According to r2SCAN, BeP2O6 [C222_1] has an electron mass (along a) of 0.57 m_e, an electron mass (along c) of 0.60 m_e and an electron mass (along b) of 0.60 m_e. At the r2SCAN+rVV10 level, C16H6AuCuF10N2 [P1] shows an electron mass (at 6° from a) of 0.73 m_e, an electron mass (at 10° from c) of 1.4 m_e and an electron mass (at 10° from the normal to the ac plane) of 3.1 m_e. According to r2SCAN, NaSr3IrO6 [R-3c] has an electron mass (in the ab plane) of 3.2 m_e and an electron mass (along c) of 4.6 m_e. According to r2SCAN+rVV10, KZnNpSe3 [Cmcm] has an electron mass (along a) of 0.24 m_e, an electron mass (along c) of 0.79 m_e and an electron mass (along b) of 1.0 m_e. According to r2SCAN, Li2MnTi2S6 [C2/m] has an electron mass (along a) of 0.66 m_e, an electron mass (along b) of 0.79 m_e and an electron mass (normal to the ab plane) of 1.6 m_e. According to r2SCAN, Sr4Zr3O10 [I4/mmm] has an electron mass (in the ab plane) of 0.38 m_e and an electron mass (along c) of 38 m_e. According to r2SCAN+rVV10, C18F16 [P-1] has an electron mass (at 5° from a) of 43 m_e. At the r2SCAN+rVV10 level, Se2S [C2] shows an electron mass (at 4° from c) of 0.22 m_e, an electron mass (at 4° from the normal to the bc plane) of 0.53 m_e and an electron mass (along b) of 0.69 m_e.